DFT results

Hf4SiC2As (space group P-6m2) by PET-OMat-S (machine-learned potential) → shear modulus (VRH average) 99.07 GPa, modulus of elasticity (Hill average) 248.1 GPa, single-crystal elastic constant C11 262.6 GPa, single-crystal elastic constant C12 103.3 GPa, single-crystal elastic constant C13 115.7 GPa, single-crystal elastic constant C33 316.1 GPa
ZnInGaSe4 (space group I-4) by MACE-MPA-0 (machine-learned potential) → shear modulus (VRH average) 19.75 GPa, modulus of elasticity (Hill average) 50.10 GPa, Γ-point frequency of the computational cell's topmost phonon branch 221.6 cm⁻¹, ΔH_mix relative to ZnIn2Se4 (I-42m) and ZnGa2Se4 (I-42m) -1.077 meV per atom, Hill-averaged Poisson ratio 0.268, longitudinal wave velocity of the polycrystalline aggregate 3.539 km/s